{"formula": "HfMoS3Te", "sg": "P3m1", "xc": "r²SCAN+rVV10", "formation energy from the elements [eV atom⁻¹]": -0.96}
{"formula": "PbAgSeBr", "sg": "P4/nmm, No. 129", "xc": "DFT-r2SCAN", "remark": "doubtful: it includes the strain energy of another functional's geometry", "formation energy from the elements [eV atom⁻¹]": -0.22}
{"formula": "Mn2FeGa", "sg": "P4/mmm", "xc": "MS2", "formation energy from the elements [eV atom⁻¹]": -0.17}
{"formula": "PtSiGe", "sg": "Imma, No. 74", "xc": "DFT-PBEsol", "formation energy from the elements [eV atom⁻¹]": -0.41}
{"formula": "Cu3Ta", "sg": "Fm-3m, No. 225", "xc": "MACE-MPA-0 (machine-learned potential)", "formation energy from the elements [eV atom⁻¹]": 0.12}
{"formula": "Ag3Ti4", "sg": "I4/mmm, No. 139", "xc": "DFT-PBEsol", "formation energy from the elements [eV atom⁻¹]": -0.08}
{"formula": "CuLiMgSiSTe3", "sg": "P1, No. 1", "xc": "DFT-HSE06", "formation energy from the elements [eV atom⁻¹]": -0.67}
{"formula": "Sn3PdP4", "sg": "I-42m, No. 121", "xc": "DFT-r2SCAN", "formation energy from the elements [eV atom⁻¹]": -0.11}